First-principles data

DFT (PBEsol) predicts that In4P3Sb (space group P-43m) has a heat of formation of -0.13 eV/atom.
DFT (PBEsol) gives In5B2Sb3As4 (space group R3m, no. 160) a heat of formation of 0.20 eV/atom.